Calculated properties

AlSiCN (space group P3m1, #156), temperature: 300, grain: 20
functional: Boltzmann equation in PET-MAD, on a structure that the potential relaxed and DFT didn't
mean lattice thermal conductivity in grains of 20 nm at 300 K by the Boltzmann equation in a learned potential: 29.70 W/(m K)

gallium mononitride (GaN), temperature: 300, grain: 20
functional: Boltzmann equation in PET-MAD, on a structure that the potential relaxed and DFT didn't
mean lattice thermal conductivity in grains of 20 nm at 300 K by the Boltzmann equation in a learned potential: 21.06 W/(m K)